Computed values

We ran PBE+D3(BJ) on rhombohedral InGaS₃ (space group R3c, #161) and found that its ΔHf is -0.64 eV per atom.